{"compound": "SnPtTe4", "space_group": "#164", "method": "optB88-vdW", "volume per atom [Å³/atom]": 29.6}